{"compound": "clean TiN(100) surface", "system": "O atom (bonded to C and Si, and to Ti of the surface; O-C 1.42 Å, O-Si 1.78 Å, O-surface Ti 2.10 Å; one of 2 alike) of intact adsorbed Si(OEt)4, coverage 0.86 per nm²", "method": "PBEsol ΔSCF on r2SCAN+rVV10 geometries", "remark": "not checked against measurements; the hole is probably overscreened in this small cell", "core-level O 1s binding-energy shift (relative to O bonded to C and Si in gaseous Si(OEt)4, after adding the adsorbate-free surface's work function) [eV]": -1.91}
{"compound": "Sn-substituted Hf0.5Zr0.5O2 with the tetragonal P42/nmc structure and an Sn cation fraction of 6.25%", "system": "clamped to the polar phase's (111) plane at +2% biaxial strain, in its own lowest orientation, one quasi-random Hf15Zr15Sn2O64 cell", "method": "GGA-PBEsol", "remark": "not checked against measurements; the tetragonal cell is distorted, and is tetragonal only on average", "mean optical dielectric constant": 5.26}
{"compound": "hexagonal La2O3", "space_group": "P-3m1", "system": "Ni on La's site, charge -2, spin 1/2, about C1 symmetry, nucleus: Ni with 3 O at 1.94 to 2.10 Å and 2 La at 3.00 to 3.02 Å, part of the defect and with the most spin", "method": "r2SCAN on HSE06 geometries", "remark": "transition-metal guests' couplings missed their lab check; the orbital term is left out, and may be large", "dipolar hyperfine parameter T for ⁶¹Ni (A∥ = A_iso + 2T) [MHz]": 69.0}
{"compound": "gaseous CuO(acac)", "system": "acac: acetylacetonate", "method": "r2SCAN-D4//ωB97X-D3(BJ)", "remark": "the singlet is spin-contaminated, so the true gap may be twice this", "singlet–triplet splitting E(S) − E(T) [kJ mol⁻¹]": 27.0}
{"compound": "Pt2Si", "space_group": "I4/mmm, tetragonal", "system": "in shear on (011) along [11-1], other stresses relaxed", "method": "RPBE", "remark": "not checked against measurements; the crystal gives way abruptly", "shear strain (engineering) at peak stress [%]": 5.2}
{"compound": "H-decorated V_O near the interface of HfO2/SiO2/Si(001), model 2", "system": "0.8 Å into the amorphous SiO2 from interface 1, the upper (001) face of Si against SiO2", "method": "TASK", "remark": "one site in one model; a metastable level in HSE06; the passivant doesn't stay bonded at the defect; includes a wider rearrangement of the stack; the same calculation in HSE06 missed its lab check", "Fermi energy relative to the Si VBM at which charge states +1 and 0 are equally stable [eV]": 0.58}
{"compound": "the reaction Ru(CH3C(CH2)CH3)Cl(CO)3* → RuCl(CO)3* + CH3C(CH2)CH3* on Al/Ru-terminated RuAl(110)", "method": "harmonic transition-state theory on optB88-vdW//rev-vdW-DF2", "remark": "the same calculation in rev-vdW-DF2 missed its lab check on barriers; a ligand is bound by another atom than usual; the barrier may be far too high, as the path may not begin at the reactant's lowest pose", "log10(kf/s⁻¹) at 200 °C": 2.0, "log10(kf/s⁻¹) at 300 °C": 4.2, "log10(kf/s⁻¹) at 400 °C": 5.8}
{"compound": "a-In–Ga–Zn–O with cation ratio In:Ga:Zn = 3:2:1", "system": "Ga atom (bonded to 4 O; 2.36 Å from the defect) at an O vacancy (charge +2; the missing O was bonded to 1 In and 2 Ga; nearest metals In at 2.3 Å, Ga at 2.3 Å, Ga at 2.4 Å, In at 2.9 Å and In at 3.4 Å)", "method": "HSE06 on r2SCAN geometries", "remark": "such values missed their lab check; a learned potential made the glass; includes a lasting rearrangement of the glass", "⁷¹Ga quadrupolar coupling constant C_Q [MHz]": -28.2}
{"compound": "wurtzite GaN", "system": "Fe–In defect pair (Fe_Ga–In_Ga), charge 0, spin 5/2, about Cs symmetry, nucleus: N with 2 Ga at 1.93 Å, 1 Fe at 1.95 Å and 1 In at 2.10 Å, 1.95 Å from the atom with the most spin", "method": "HSE", "¹⁴N A-tensor eigenvalue of smallest magnitude [MHz]": 4.67, "nitrogen-14 hyperfine interaction tensor eigenvalue with the middle absolute value [MHz]": 5.12, "principal ¹⁴N hyperfine coupling constant of largest magnitude [MHz]": 7.60, "part of the ¹⁴N hyperfine constant a_iso due to core-electron spin polarization [MHz]": -1.60}
{"compound": "Si0.5Ge0.5(100)-(2×1), with one H on each dimer atom", "system": "etch step H2O2(g) → H2O (near the surface, with no covalent bond to it) + O (on a further Si and a further Si), with the surface's Si-Si parted (the first reaction of H2O2 near the Si-Ge back bond of (*Ge)2(*GeH)SiH), near the site: one Ge that starts bonded to Si at 2.39, Si at 2.40, Si at 2.44 and Ge at 2.45 Å, 1.22 nm² cell", "method": "HSE06-D3(BJ)//r2SCAN+rVV10", "remark": "its k-points omit Γ, so the gap may be too wide; one random arrangement of the alloy", "calculated thin-slab energy gap before the reaction step, taking surface states into account [eV]": 2.07, "vacuum-aligned HOMO level of the starting slab [eV]": -5.27, "position of the slab's lowest empty level prior to reaction, with the vacuum level set to zero [eV]": -3.20, "calculated thin-slab energy gap at the reaction saddle point, taking surface states into account [eV]": 1.42, "calculated band gap of the thin slab with adsorbed products, including surface states [eV]": 2.13}
{"compound": "gaseous C2F5CH=CH2", "system": "name: 3,3,4,4,4-pentafluoro-1-butene", "method": "binary-encounter-Bethe (BEB) theory on G0W0 levels//ωB97X-D3(BJ)", "remark": "not checked against measurements", "total electron impact ionisation cross-section at 12 eV [Å²]": 0.0536, "total electron impact ionisation cross-section at 15 eV [Å²]": 0.436, "total electron impact ionisation cross-section at 20 eV [Å²]": 2.14, "total electron impact ionisation cross-section at 30 eV [Å²]": 6.19, "total electron impact ionisation cross-section at 50 eV [Å²]": 10.7, "total electron impact ionisation cross-section at 70 eV [Å²]": 12.5}
{"compound": "gaseous RhBr(CO)2", "system": "name: bromodicarbonylrhodium", "method": "G0W0@ωB97X-D3(BJ)//ωB97X-D3(BJ)", "remark": "not checked against measurements", "negative of the energy of occupied level 7 relative to vacuum, counted from the highest, degenerate levels grouped [eV]": 12.1, "negative of the energy of occupied level 8 relative to vacuum, counted from the highest, degenerate levels grouped [eV]": 16.8, "negative of the energy of occupied level 9 relative to vacuum, counted from the highest, degenerate levels grouped [eV]": 16.9, "negative of the energy of occupied level 10 relative to vacuum, counted from the highest, degenerate levels grouped [eV]": 17.0, "negative of the energy of occupied level 11 relative to vacuum, counted from the highest, degenerate levels grouped [eV]": 17.4, "negative of the energy of occupied level 12 relative to vacuum, counted from the highest, degenerate levels grouped [eV]": 20.0}
{"compound": "the reaction O2* → 2 O* on Ru(10-15) precovered with 2.2 tmm per nm²", "system": "1.35 nm² cell, tmm: trimethylenemethane", "method": "rev-vdW-DF2", "remark": "this method missed its lab check on clean surfaces' barriers; the layer rearranges into a lower form than its reference; counts from the reactant's rearranged layer; the search may have missed a lower arrangement of the layer; no saddle was found on the path", "proposed-path peak energy vs. separately adsorbed products [eV]": 3.58}
{"compound": "TiN(001)–amorphous SiO2–TiN(001) junction with O added at an areal density of 1.7 nm⁻²", "system": "N atom (bonded to 5 Ti at 2.04 to 2.22 Å; 3.7 Å from the defect's centre; in the electrode's outer plane) at La on Si's site (2.9 Å into the amorphous SiO2 from the electrode's outer plane) in a stack", "method": "PBEsol ΔSCF on r2SCAN geometries", "remark": "atoms' shifts narrowly missed their lab check; one small model of the interface; atoms move off their sites", "Fermi-level-referenced N 1s binding energy (calibrated with one measured line) [eV]": 396.88, "N 1s core-level shift (CLS) referenced to the mean binding energy within the electrode in the absence of the defect [eV]": -0.56, "N 1s initial-state shift with respect to the average binding energy in the electrode interior of the defect-free stack [eV]": -0.46, "core-hole relaxation part of the N 1s chemical shift with respect to the average line inside the electrode in the pristine structure [eV]": -0.10}
{"compound": "amorphous In-Ga-Zn oxide (In:Ga:Zn = 1:2:1)", "system": "Zn atom (bonded to 5 O at 2.02 to 2.20 Å), defect-free, quenched sample 6", "method": "LAK on r2SCAN geometries", "remark": "such values missed their lab check; a learned potential made the glass; the sign means little, as η is near 1", "QCC C_Q for Zn-67 [MHz]": 8.6}
{"compound": "Si", "space_group": "Fd-3m, cubic", "system": "Ga interstitial at the perfect screw (0°) dislocation, Burgers vector 1/2⟨110⟩, line along ⟨110⟩, core structure: glide set, reconstructed with a double period, one defect per 15.4 Å of line", "method": "r²SCAN", "remark": "this method missed its lab check", "binding energy to the dislocation (positive = attractive) at a Fermi level 0.21 eV above the VBM [eV]": 1.30, "binding energy to the dislocation (positive = attractive) at a Fermi level 0.57 eV above the VBM [eV]": 1.86}
{"compound": "sinoite (Si2N2O)", "system": "Cu substituting for Si (Cu_Si), net spin 3 μB at charge 0 and 2 μB at charge -1", "method": "HSE", "remark": "such values missed their lab check", "free-to-bound emission linewidth at 0 K (electron capture in charge state 0) [eV]": 0.58}
{"compound": "near-interface Si dangling bond with three Si back-bonds at HfO2/Si(001)", "system": "0.7 Å into the Si from interface 2, the lower (001) face of Si against HfO2, total charge 0, reaction: Si• + H2S → Si-SH + H", "method": "RPBE", "remark": "one path at one site in one model; the released atom ends up bonded, not free; the reactants have a lower arrangement; not checked against measurements", "initial-state energy on the reaction path, measured from the bare neutral dangling bond and isolated H2S [eV]": 1.19}
{"compound": "Mo2C", "space_group": "Pbcn, orthorhombic", "system": "vacancy-assisted Sn migration, on Mo's site, paired with a vacancy of Mo, axes a < c < b", "method": "RPBE on r2SCAN geometries", "remark": "not checked against measurements; activation energies built on it missed their lab check", "3D migration barrier [eV]": 3.86, "energy of the highest solute–vacancy exchange transition state above the lowest-energy solute–vacancy pair [eV]": 2.20}
{"compound": "one additional F atom incorporated in an amorphous W2C matrix", "system": "mean over cells, most stable site half filled in equilibrium with ideal F2 gas", "method": "r²SCAN", "remark": "not checked against measurements; the glass itself settled at a site, which makes this unsure; a most stable site has a host atom moved to another place, and a lower one may have been missed; the search's rougher settings may have chosen the wrong site or path; a learned potential made the glass", "log₁₀ P (gas pressure P in bar) at 25 °C": -61.6, "log₁₀ P (gas pressure P in bar) at 100 °C": -47.5, "log₁₀ P (gas pressure P in bar) at 400 °C": -22.6}
{"compound": "rutile TiO2", "space_group": "P42/mnm, tetragonal", "system": "Mg–vacancy defect pair (Mg_Ti–V_O), charge +1, spin 1/2, about C1 symmetry, nucleus: O with 3 Ti at 1.92 to 2.10 Å, 2.59 Å from the atom with the most spin", "method": "PBEsol on HSE06 geometries", "remark": "this charge is never the stable one", "isotropic hyperfine parameter a for ¹⁷O [MHz]": -6.50, "anisotropic ¹⁷O hyperfine coupling constant b (A∥ = a + 2b) [MHz]": -10.4, "Voronoi atomic spin population ρ [electrons]": 0.066}
{"compound": "ordered Hf0.5Zr0.5O2", "space_group": "Pc, monoclinic", "system": "N interstitial (N_i), net spin 0 μB at charge +5 and 1 μB at charge +4, in a metastable form at charge +5", "method": "DD-r2SCAN", "remark": "a lower electronic state was found; one charge is never the lowest (negative U); an unsure charge correction; a lower structure may be missing; such values missed their lab check", "vertical emission energy for radiative capture of an electron by the defect in charge state +5 [eV]": 4.22}
{"compound": "a-In–Ga–Zn–O with cation ratio In:Ga:Zn = 2:1:2", "system": "O atom (bonded to 3 In and 1 Zn at 1.99 to 2.17 Å), defect-free, quenched sample 5", "method": "r2SCAN with semicore states", "remark": "such values missed their lab check; a learned potential made the glass", "nuclear quadrupole coupling constant C_Q of ¹⁷O [MHz]": -1.98}
{"compound": "NiSi2", "system": "loosely packed step along the [11-2] direction on the (111) facet, fluorite structure, unreconstructed, terrace ending in a whole Si-Ni-Si layer, one layer high, from the vicinal (375) surface with terraces 9.5 Å wide, lowest-energy edge termination in PBEsol at midway chemical potentials, whose least coordinated atom is Si with 5 neighbours, with 1 more Si atom per period than the crystal and its terraces would have", "method": "GGA-PBEsol", "decrease in step formation energy per step period upon structural relaxation [meV]": 362, "number of missing neighbors within 2.80 Å per step period, in excess of those of the terraces": 4, "unit cell length along the step edge [Å]": 6.60, "ledge height [Å]": 3.11}
{"compound": "beta-Ga2O3", "space_group": "C2/m, monoclinic", "system": "C–Ti defect pair (C_O–Ti_Ga), charge 0, spin 1/2, on the Ga site with 6 O at a mean 2.00 Å and the O site with 3 Ga at a mean 1.87 Å, about Cs symmetry, nucleus: O with 2 Ga at 1.85 to 2.00 Å and 1 Ti at 1.92 Å, 2.89 Å from the atom with the most spin, mean of 2 alike", "method": "r2SCAN on HSE06 geometries", "remark": "this charge is never the stable one", "Voronoi atomic spin population ρ [electrons]": 0.020}
{"compound": "amorphous In-Zn oxide (In:Zn = 1:5)", "system": "O atom (bonded to 1 In and 3 Zn at 1.94 to 2.24 Å) (the higher in coupling of 2 such), defect-free, quenched sample 5", "method": "LAK on r2SCAN geometries", "remark": "such values missed their lab check; a learned potential made the glass", "nuclear quadrupole coupling constant C_Q of ¹⁷O [MHz]": -1.63}
{"compound": "Al3Ni2", "space_group": "P-3m1, trigonal", "system": "Cl interstitial migration, in the fastest direction, within the (001) plane, under 1 bar of Cl2, as if the solution stayed dilute and no compound formed", "method": "RPBE + harmonic transition-state theory on rescaled r2SCAN geometries and vibrations", "remark": "not checked against measurements; the lowest interstitial has a host atom off its site, which may take a high barrier to reach; in the undisturbed crystal it would dissolve less, bind to vacancies much more strongly and perhaps move faster; one hop wasn't confirmed by a DFT saddle, so a barrier may be higher; reaching this path from the most stable site may cost more", "log10 P (permeability in atoms/m/s, T = 100 °C)": -23.5, "log10 P (permeability in atoms/m/s, T = 400 °C)": -5.0, "log10 P (permeability in atoms/m/s, T = 800 °C)": 3.6}
{"compound": "an O vacancy with Mg in place of Hf beside it near the interface of amorphous HfO2 on amorphous In2O3", "system": "0.6 Å into the amorphous In2O3 from interface 1", "method": "HSE", "remark": "one site in one model; the glass itself may hold the carrier; a nearby site is lower; a lower state of another sort isn't counted; involves a charge at which the stack's own anions bond to each other; this method missed its lab check", "trap energy ET − EV for the +2/0 transition, with respect to the a-In2O3 valence band [eV]": 1.43}
{"compound": "dissociation of adsorbed SiH2Cl2 into adsorbed SiH2Cl and Cl on CO-precovered Co/Si-terminated CoSi(100) (3.4 CO/nm²)", "system": "1.17 nm² cell", "method": "rev-vdW-DF2", "remark": "this method missed its lab check on clean surfaces' barriers; the barrier may be too high, as the path starts above the reactants' lowest state; the clean surface's value is doubtful", "transition-state energy relative to that on the clean surface, both referenced to the gas phase [eV]": 0.13}
{"compound": "Zn at the coincidence interface of Mo(110) with TiN(001)", "system": "most stable site, one solute atom per 0.84 nm², matched at 12:10 surface cells, rotated by 26.2°, TiN strained by -1.9% and -4.1%", "method": "r²SCAN", "remark": "an idealized interface, with no sites tried inside the TiN", "distance from the Zn solute to the nearest Mo atom [Å]": 2.50, "distance from the Zn solute to the nearest Ti atom [Å]": 2.55, "distance from the Zn solute to the nearest N atom [Å]": 3.35, "net atomic charge of the Zn solute (Bader) [e]": -0.74, "site volume of the Zn solute from Voronoi tessellation [Å³]": 13.7}
{"compound": "zincite (ZnO)", "system": "N–H defect pair (N_O–H_i), net spin 1 μB at charge +3 and 0 μB at charge +2", "method": "r²SCAN", "remark": "one charge is never the lowest (negative U); the pair isn't bound at some charges; one charge would lose its carrier to a band; from an extrapolated curve; such barriers missed their lab check, and real ones can be far lower", "classical thermal barrier for electron capture from the 1D configuration-coordinate model, starting charge state +3 [eV]": 0.11, "ΔEb for e⁻ capture (Marcus), initial charge state +3 [eV]": 0.19, "hole capture barrier from Marcus theory (initial charge state +2) [eV]": 0.55}
{"compound": "Nb-doped 2H-MoTe2 (P63/mmc) with 4.17% of Mo sites substituted (5.4×10²⁰ cm⁻³)", "system": "bulk layered crystal, periodic array of neutral dopants, at the undoped r2SCAN+rVV10 lattice, no spin-orbit coupling", "method": "TASK on r2SCAN+rVV10 geometries", "remark": "the same calculation in HSE06 missed its lab check; the sampled k-points may miss some valleys", "doping-induced increase in optical bandgap [eV]": 0.054, "free-hole optical mass m_opt [m₀]": 1.22, "unscreened plasma frequency [eV]": 0.783}